DFT results

the reaction RhCl(CO)2* + Si* → Rh(CO)2* + SiCl* on Rh(211) precovered with 3.7 Si per nm² (1.07 nm² cell) was studied in rev-vdW-DF2 (remark: this method missed its lab check on clean surfaces' barriers; a bond is so stretched that an adsorbate may be little more than its pieces; a ligand is bound by another atom than usual; an adsorbed state may be short-lived; it may split as it lands), where its activation barrier with respect to the separately adsorbed reactants equals 0.70 eV.

cyclo[CCCH2CH2CCCHCH]* + O* → cyclo[CCCH2CHCCCHCH]* + OH* on Ir(100) was studied in r2SCAN+rVV10//rev-vdW-DF2 (remark: the same calculation in rev-vdW-DF2 missed its lab check), where its activation barrier with respect to the separately adsorbed reactants equals 1.20 eV.